Simulation summary

SevenNet-l3i5 (machine-learned potential) run on AlInPSb (#160), As_P, 1/7 substitution finished: substitution energy = -0.03 eV
MACE-MPA-0 (machine-learned potential) run on zinc-blende GaSb (F-43m), Ge substituting for Sb, 1 in 16 finished: substitution energy = 0.47 eV
r2SCAN run on calcium cadmium bismuth fluoride (CaCdBiF) (#129), Sn_Bi, 1/8 substitution finished: substitution energy = 0.20 eV
PET-OMat-S (machine-learned potential) run on Mg2SSe (#12), P_S, in-plane biaxial strain of -2.4%, (11-20) orientation (pseudocubic {110}), 1-in-9 substitution finished: substitution energy = 2.31 eV
SCAN run on Mo3TiCN3 (#156), P_C, 1/4 substitution (remark: doubtful: it includes the strain energy of another functional's geometry) finished: substitution energy = 0.99 eV
PET-OMat-S (machine-learned potential) run on niobium tungsten sulfide (NbWS4) (#187), Ta_Nb, 1/4 substitution (remark: doubtful: it includes the strain energy of another functional's geometry) finished: substitution energy = -0.12 eV
PBEsol run on strontium cadmium arsenide (SrCd2As2) (#164), La_Sr, 1 in every 6, with +1.2% equibiaxial strain parallel to (0001) in the ordered crystal's frame (remark: doubtful) finished: substitution energy = -0.03 eV
r2SCAN+rVV10 run on La2CuAl7 intermetallic (#99), Fe_Cu, 1/4 substitution (remark: doubtful: it includes the strain energy of another functional's geometry) finished: substitution energy = 1.29 eV
PBE+D3(BJ) run on HfSSe (#156), Ta_Hf, 1/9 substitution finished: substitution energy = 2.00 eV
PBE run on indium gallium aluminum arsenide (InGaAlAs3) (#8), Mg_Ga (site 2 of 2), 1/6 substitution (remark: doubtful: it includes the strain energy of another functional's geometry) finished: substitution energy = 0.24 eV
PBEsol run on Si4CGe3 (#38), As_Ge (site 2 of 2), 1/12 substitution finished: substitution energy = -0.29 eV
PET-OMat-S (machine-learned potential) run on titanium tin selenide (TiSn2Se6) (#164), Ga_Sn, 1/8 substitution (remark: doubtful: it includes the strain energy of another functional's geometry) finished: substitution energy = 0.57 eV
PBE run on indium aluminum nitride (In5AlN6) (#156), As_N (site 1 of 6), 1/18 substitution finished: substitution energy = 1.11 eV
PBE+D3(BJ) run on GeSSe (C2), Ga substituting for Ge, 1 in 12 (remark: doubtful: it includes the strain energy of another functional's geometry) finished: substitution energy = 0.15 eV
r2SCAN run on cesium platinum hydride (Cs2PtH6) (#225), Sb_Pt, 1/4 substitution (remark: doubtful: it includes the strain energy of another functional's geometry) finished: substitution energy = 5.04 eV
SevenNet-l3i5 (machine-learned potential) run on In (#217), Pb_In (site 1 of 4), 1/29 substitution finished: substitution energy = 0.14 eV
optB88-vdW run on orthorhombic GeS (#62), I_S, 1/16 substitution (remark: doubtful: it includes the strain energy of another functional's geometry) finished: substitution energy = 1.28 eV
PBE run on Mg3O2Se (#164), N_O, 1/8 substitution finished: substitution energy = 2.52 eV
r2SCAN+rVV10 run on Ge3Si3N8 (P-6), In substituting for Ge, 1 in 6 (remark: doubtful: it includes the strain energy of another functional's geometry) finished: substitution energy = 2.99 eV
PBE+D3(BJ) run on GeSi4C5 (#82), In_Ge, 1/4 substitution (remark: doubtful: it includes the strain energy of another functional's geometry) finished: substitution energy = 2.82 eV
r2SCAN run on 3C-SiC, Bi_Si, 1/16 substitution (remark: doubtful: it includes the strain energy of another functional's geometry) finished: substitution energy = 6.33 eV
MACE-MPA-0+D3(BJ) (machine-learned potential) run on MgZnAl4O8 (I-4m2), Pb substituting for Al, 1 in 8 finished: substitution energy = 7.71 eV
r2SCAN+rVV10 run on fcc Au, Co_Au, 1/27 substitution finished: substitution energy = 1.16 eV
PBEsol run on Tl2SbBi (P4/mmm), S substituting for Bi, 1 in 8 finished: substitution energy = 0.23 eV
PET-MAD-S 1.6+D3(BJ) (machine-learned potential) run on Mo4S3Se2Te3 (#8), Bi_Te (site 3 of 3), 1/6 substitution finished: substitution energy = 0.87 eV
SevenNet-0 (machine-learned potential) run on Zn2SiO4 (I-42d), Ag substituting for Zn, 1 in 8 finished: substitution energy = 3.47 eV
PET-OMat-S (machine-learned potential) run on SiGe7 (Amm2), C substituting for Ge (site 4 of 5), 1 in 28 finished: substitution energy = 2.22 eV
PBEsol run on Si2CGe (#115), P_C, 1/8 substitution finished: substitution energy = -1.21 eV
PBEsol run on CuLaOSe (#129), Zr_La, 1/8 substitution finished: substitution energy = 2.21 eV
MACE-MPA-0 (machine-learned potential) run on δ′-NbN (P63/mmc), P substituting for N, 1 in 18 finished: substitution energy = 3.16 eV
SevenNet-l3i5+D3(BJ) (machine-learned potential) run on hafnium zirconium tin selenide (HfZrSnSe6) (#156), Br_Se (site 1 of 6), 1/24 substitution finished: substitution energy = -0.85 eV
PBEsol+D3 run on Ga2CS (R3m), As substituting for S, 1 in 7 (remark: doubtful: it includes the strain energy of another functional's geometry) finished: substitution energy = 1.89 eV